In₃Ga₂As₄Sb(010) slab (Cm, No. 8), 6.4 Å slab; DFT-PBEsol; CBM depth below vacuum 4.6 eV
NaCdPS₄(100) slab (I4̄, No. 82), 12.8 Å slab; TASK; CBM depth below vacuum 2.8 eV
GaAlAsSb(100) slab (Pmm2, No. 25), 18.8 Å slab; DFT (LDA); CBM depth below vacuum 4.4 eV
ZrSe₂Cl₂, fluorine substituting for chlorine (FCl) in a sheet, F doping level: 25%; HISS (remark: doubtful); CBM depth below vacuum 3.9 eV
LaTaO₄(001) slab (I4₁/a, No. 88), 5.7 Å slab; vdW-DF2; CBM depth below vacuum 3.1 eV
TiMo4S8Se2, sheet; DFT-HSE06 (remark: doubtful); CBM depth below vacuum 5.7 eV
CaCuAs(112̄0) slab (P6̄m2, No. 187), 8.1 Å slab; r²SCAN+rVV10; CBM depth below vacuum 3.6 eV
MgPb₄S₄Se(100) slab (C2/m, No. 12), 11.8 Å slab; DFT-r2SCAN; CBM depth below vacuum 3.0 eV